Simulation summary

With r²SCAN, we obtain for Cu4GeS4 (P21/c) a shear modulus of 27 GPa and a Young's modulus of 72 GPa.
Calculations on ThMg6O8 (P4/nmm) with r²SCAN+U yield a shear modulus of 101 GPa and a Young's modulus of 250 GPa.